DFT results

Crystal	Space group	System	Theory	Remark	Result
HgCdAsBr	Pmma	-	r2SCAN+rVV10	-	theoretical least direct gap with spin-orbit coupling 1.56 eV
ZnCd2MgTe4	I-4	V(Cd), 2c site (0, 0.5, 0.25)	r2SCAN+rVV10 with HSE06 band edges	further charges may be stable	zero phonon line (electron capture at charge -1) 1.22 eV; relaxation energy (electron capture at charge -1) 0.36 eV; mean phonon energy (electron capture at charge -1) 16 meV; lower bound on the Huang Rhys factor (electron capture at charge -1) 22.0; classical barrier to nonradiative capture (electron capture at charge -1) 0.53 eV; emission peak if radiative (electron capture at charge -1) 0.87 eV
Ba2OTe	P4/nmm	V(Te), Δμ at the growth limit of lowest defect ΔHf	r2SCAN+rVV10 with HSE06 band edges	-	formation energy with Fermi level at valence band top (charge +2) -3.57 eV; formation energy with Fermi level at valence band top (charge +1) -2.12 eV; formation energy with Fermi level at valence band top (charge 0) 0.35 eV
tri-α-PbO2-type zinc tantalate	-	Mn(Zn)	r2SCAN with HSE06 band edges	-	emission width at 300 K (electron capture at charge +2) 0.72 eV
Nb5Zr	Cmmm	(110) surface, outermost layer a half-occupied layer of Zr, subsurface Nb	r²SCAN	-	outer atoms move out from slab middle (Zr) -0.19 Å
Li8SiO6	P63cm	(10-10) surface, ending in Li over LiO	r²SCAN	-	outer atoms move out from slab middle (Li) 0.06 Å
C7H4O3Pb	P21/c	-	r2SCAN+rVV10	-	layer electron affinity 2.09 eV; layer thickness between outermost nuclei 9.55 Å; layer spacing in the crystal 9.16 Å; shortest contact between layers 2.52 Å
InHf2	I4/mmm	(101) surface, outermost layer Hf, subsurface In	r²SCAN	-	tensile surface stress averaged over directions 1.6 N/m
CaSnIrO6	P-31c	(0001) surface, ending in half a plane of Ca over 3 O, from the bulk band edges	HSE	-	electron affinity 4.1 eV
NiAs-type chromium antimonide	P63/mmc	(0001) surface, outermost layer a half-occupied layer of Cr, subsurface Sb	r²SCAN	-	outer atoms move out from slab middle (Cr) -0.20 Å
C4H4BrN2NaO3	C2/c	V(H), 8f (0.21, 0.04, 0.23), at equilibrium with the competing phases the host would decompose into	r2SCAN+rVV10 with HSE06 band edges	-	formation energy with Fermi level at valence band top (charge +1) -0.01 eV; formation energy with Fermi level at valence band top (charge 0) 0.28 eV; formation energy with Fermi level at valence band top (charge -1) 2.78 eV
CuCo3P4O16	Pm	(10-1) surface, outermost layer 2 O, subsurface O and Co, from the bulk band edges	r²SCAN	-	electron affinity 8.0 eV